Simulation summary

| Compound | Space group | System | Functional | Result |
|---|---|---|---|---|
| K2NbCl6 (potassium hexachloroniobate(IV)) | P-3m1 | - | PBEsol+DMFT | largest lasting moment of a d shell in the paramagnet 0.910 μB; largest instantaneous moment of a d shell 1.595 μB |
| FeNiPt2 | P4/mmm | Ag_Ni defect, 1-in-8 replacement | PBEsol+DMFT | largest lasting moment of a d shell in the paramagnet 2.790 μB; largest instantaneous moment of a d shell 2.955 μB |
| beta1-Cu3Al | Fm-3m | Pd substituting for Al, 1 in 8 | PBEsol+DMFT | largest lasting moment of a d shell in the paramagnet 0.016 μB; largest instantaneous moment of a d shell 0.593 μB |
| Fe4LaNi5Y2 | C2 | - | PBEsol+DMFT | largest lasting moment of a d shell in the paramagnet 1.935 μB; largest instantaneous moment of a d shell 2.410 μB; mass enhancement of the quasiparticles 3.735 |